Simulation summary

3C-SiC (space group F-43m) doped with 3.0×10²¹ cm⁻³ Mg occupying 6.25% of the C sites, regular array of uncharged dopant atoms, r2SCAN-optimized cell of the undoped host, site point group 3m by r2SCAN (remark: not checked against measurements; another form is close in energy, and other methods may prefer it) -> solute lattice expansion coefficient (linear strain per solute number density) 3.84 Å^3, calculated shift in band-gap energy when only the dopants' lattice strain is included 0.023 eV
amorphous Ga-Zn-O with Ga:Zn = 5:1, O atom (bonded to 2 Ga and 1 Zn; 2.80 Å from the defect) at interstitial H (charge +1; as a hydroxyl; nearest metals Ga at 2.4 Å, Ga at 2.4 Å, Ga at 2.8 Å, Ga at 3.0 Å and Ga at 3.1 Å) by LAK on r2SCAN geometries (remark: such values missed their lab check; a learned potential made the glass) -> C_Q(¹⁷O) 5.73 MHz
O vacancy with added F near the interface of orthorhombic HfO2(100) on amorphous SiO2, in orthorhombic HfO2, 0.3 Å from interface 1 by HSE06 (remark: one site in one model; shallow levels aren't counted) -> stable charge across the gap of orthorhombic HfO2 1 e
reactant complex of the gas-phase addition Ta((CH3)3CN)(N(CH3)2)3 + HCl → Ta((CH3)3CNH)(N(CH3)2)3Cl, calculated as a singlet by r2SCAN-D4//ωB97X-D3(BJ) (remark: not checked against measurements) -> ΔH(298 K) relative to separated reactants -51.9 kJ mol⁻¹
cubic SrTiO3 (Pm-3m) with La on 12.5% of the Sr sites (2.1×10²¹ cm⁻³), periodic array of neutral dopants, at the undoped r2SCAN lattice, no spin-orbit coupling by HSE06 on r2SCAN geometries (remark: this method missed its lab check; forms that distort the whole host were lower) -> Fermi energy measured from the top of the valence band 3.737 eV, electron conductivity effective mass 0.730 m₀, unscreened Drude plasma energy 1.99 eV
monoclinic hafnia [P2_1/c], C_O-Sc_Hf associate, charge +1, spin 1, on the O site with 3 Hf at a mean 2.08 Å, about C1 symmetry, nucleus: C with 1 O at 1.32 Å, 1 Sc at 2.31 Å and 2 Hf at 2.45 to 2.46 Å, part of the defect and with the most spin by r2SCAN on HSE06 geometries (remark: the ground state is unsure) -> Voronoi atomic spin population ρ 1.204 electrons
cubic cobalt (Co) [Fm-3m], interstitial-interstitial N–O complex, 108-site supercell, N–O distance 2.54 Å, 2 shared host neighbors, N coordinated by 6 Co and O by 6 Co by r2SCAN (remark: not checked against measurements; r2SCAN overstates cobalt's moment) -> E_bind (> 0 attractive, < 0 repulsive) 0.165 eV
clean Pd(111) surface, C atom (bonded to 3 H and N; one of 2 alike) of intact adsorbed SiMe3(NMe2), adsorbed at a surface density of 0.95 × 10¹⁴ per cm² by r2SCAN+rVV10 -> smallest bond length d(C–H) 1.09 Å, longest C-H bond distance 1.10 Å, C–N bond length 1.48 Å, z coordinate relative to the highest non-hydrogen atom of the slab without adsorbate 2.8 Å
WS2, recoiling S atom, 2H polytype, bonded to 3 W, 150-atom cell at 0 K, at r2SCAN+rVV10's lattice, kicked about 3° off [0001], 47° from pointing at a bonded neighbour, on a line that passes 0.2 Å from the S atom 3.1 Å ahead, one trajectory after a recoil of 35.7 eV by r2SCAN molecular dynamics (remark: may be off, as a trajectory didn't conserve energy well) -> displacement of the primary knock-on atom from its lattice site at 3.88 fs 0.56 Å, displacement of the primary knock-on atom from its lattice site at 5.51 fs 0.78 Å, displacement of the primary knock-on atom from its lattice site at 8.17 fs 1.11 Å, displacement of the primary knock-on atom from its lattice site at 12.33 fs 1.55 Å, displacement of the primary knock-on atom from its lattice site at 18.34 fs 1.96 Å, displacement of the primary knock-on atom from its lattice site at 26.39 fs 2.21 Å
zinc-blende gallium(III) arsenide, S_As-v_Ga associate, total magnetic moment 1 μB for q = -1 and 0 μB for q = -2 by DD-r2SCAN -> ΔQ in the one-dimensional configuration coordinate diagram (-1/-2) 2.49 amu^½ Å, maximum atomic displacement between charge states -1 and -2 0.10 Å
amorphous Ga2O3, Ga atom (bonded to 4 O; 3.34 Å from the defect) at an O vacancy holding two H (charge 0; as two H on metals; the missing O was bonded to 3 Ga; nearest metals Ga at 1.6 Å, Ga at 2.0 Å, Ga at 2.1 Å, Ga at 3.0 Å and Ga at 3.6 Å) by r2SCAN (remark: not checked against measurements; a learned potential made the glass; with the core hole its sign may differ) -> initial-state chemical shift of the Ga 1s binding energy from its mean in the defect-free film 0.14 eV, initial-state gallium 1s core-electron binding energy minus that of the same atom without the defect -0.08 eV
amorphous In-Ga-O with In:Ga = 2:1, In atom (with a share of the trapped electrons; neighbours O at 2.16, 2.21, 2.39 and 2.52 Å; nearest metal In at 3.09 Å; 2.83 Å from the defect) at interstitial H (charge -1; as a hydroxyl; nearest metals In at 2.5 Å, Ga at 2.7 Å, In at 2.8 Å, In at 2.8 Å and Ga at 2.9 Å) by HSE06 ΔSCF on r2SCAN geometries (remark: not checked against measurements; a learned potential made the glass; it may ionize in a larger cell; metals trap two of the electrons, and in HSE06 such forms are almost never as stable as charge +1; includes a lasting rearrangement of the glass; without the cell's charged background, about 0.2 eV higher per unit of positive charge) -> In 3d binding energy relative to the average for indium in the defect-free film -0.60 eV
cassiterite (stannic oxide), N_O-N_O associate, charge +1, spin 1/2, about C1 symmetry, nucleus: O with 3 Sn at 2.06 Å, 3.73 Å from the atom with the most spin by DD-PBE0 on HSE06 geometries (remark: this charge is never the stable one) -> ¹⁷O A_iso -7.81 MHz, electron–nuclear dipolar coupling constant T for ¹⁷O (A∥ = A_iso + 2T) -2.95 MHz, nuclear quadrupole coupling constant of ¹⁷O 6.68 MHz, Voronoi atomic spin population ρ 0.016 electrons
interstitial Pt atom in amorphous hydrogenated silicon nitride, a-SiN:H, containing 20 at.% H, charge state q = +4, lowest-energy site per supercell, averaged over supercells by r2SCAN (remark: the glass is a bond-switching model; charge or spin leaves the guest in some cells; the guest binds to a flaw of the glass in some cells) -> Bader partial charge of platinum 0.19 e, total magnetisation 0.0 μ_B
hexagonal vanadium aluminum carbide (V2AlC) [P6_3/mmc], V_C–N complex by RPBE on rescaled r2SCAN geometries (remark: not checked against measurements) -> log₁₀(N_vac/N_host) for a trapped N fraction of 0.5 at T = 100 °C -39.3, log₁₀(N_vac/N_host) for a trapped N fraction of 0.5 at T = 400 °C -22.0, log₁₀(N_vac/N_host) for a trapped N fraction of 0.5 at T = 800 °C -14.0
cubic yttria [Ia-3], Si_Y, Y site, CN = 6 (O), d_avg = 2.28 Å, M = 1 μB (q = 0), 0 μB (q = -1), metastable at q = -1 by HSE06 (remark: one charge is never the lowest (negative U); a lower electronic state was found; such barriers missed their lab check, and real ones can be far lower) -> height of the crossing point above the initial-state minimum in the configuration coordinate diagram, electron capture at q = 0 0.17 eV, Marcus electron-capture barrier, q = 0 0.17 eV
diamond cubic silicon [Fd-3m], Pt_Si-Sn_Si associate, most favourable atomic arrangement for each defect charge by DD-r2SCAN -> trace of the relaxation volume tensor for q = -1, EF at the VBM 9.9 Å^3, relaxation volume at charge -1, Fermi level at the bottom of the conduction band 12.6 Å^3, minimum dE_f/dε over defect orientations for biaxial tensile strain in the (001) plane, q = -1, EF at the VBM -134 meV/%, (dE_f/dε_∥)_max over orientations, (001) biaxial strain, tension positive, q = -1, EF = E_VBM -49 meV/%, strain derivative of the defect formation energy for uniaxial stress along [110] (tensile strain positive), charge state -1, EF at the VBM, minimum over defect orientations -135 meV/%, max ∂E_form/∂ε for [110] uniaxial stress, tension positive, maximum taken over orientations, charge state q = -1, εF = VBM 10 meV/%
the reaction H2O* → OH* + H* on Mo(321) precovered with 1.2 C6H6 per nm², 1.67 nm² cell by harmonic transition-state theory on RPBE//rev-vdW-DF2 (remark: any barrier to entering the layer is left out) -> log10(reaction probability per collision from the gas) at 300 °C, site blocking by the layer ignored -2.8
cubic iron (Fe) [Im-3m], Cl_i, ferromagnetic state, most favorable site, Cl–Fe coordination number 6 by RPBE -> smallest ħω of the three localized Cl modes in a rigid host lattice 36 meV, Cl LVM energy (middle of 3 modes, fixed host) 36 meV, highest of the three localised-mode energies of chlorine (frozen host) 62 meV
conversion of ZnF* + H* to Zn* + HF* over the platinum (111) surface by harmonic transition-state theory on RPBE//rev-vdW-DF2 (remark: the path's real top is probably higher; only an estimate, as no saddle converged) -> log10 of the forward rate constant in s⁻¹ at 200 °C, per site at unit coverages 6.4, log10 of the forward rate constant in s⁻¹ at 300 °C, per site at unit coverages 7.9, log10 of the forward rate constant in s⁻¹ at 400 °C, per site at unit coverages 8.9, log10 kb (s⁻¹ per site, unit coverages) at 300 °C 13.1
HZO (HfZrO4) [Pc], Sr_Hf-H_i associate, atomically ordered alloy, global-minimum geometry for each charge state q by HSE06 (remark: not checked against measurements) -> trace of the relaxation volume tensor for q = -1, EF at the VBM 14.9 Å^3, relaxation volume at charge -1, Fermi level at the bottom of the conduction band 13.1 Å^3, sensitivity of the defect formation energy to biaxial tensile strain in the (001) plane, charge state -1, electron chemical potential at the VBM -258 meV/%, formation energy strain slope, uniaxial tension ∥ [100], q = -1, EF − E_VBM = 0 -57 meV/%
zinc-blende ZnSe, K_i by r2SCAN -> Q_Bader(K), q = +1 0.66 e
reactant complex (RC) of the protolysis Ti(CH3O)I3(g) + CH3OH(g) → Ti(CH3O)2I2(g) + HI(g), calculated as a singlet by PW6B95-D3(BJ)//ωB97X-D3(BJ) (remark: not checked against measurements) -> ΔH(298 K) relative to separated reactants -56.4 kJ mol⁻¹
gas-phase reaction B(CH3)2(OH) + H2O → B(CH3)(OH)2 + CH4 by PBE0-D3(BJ)//ωB97X-D3(BJ) -> enthalpy change from reactants to products at 298 K -127.1 kJ mol⁻¹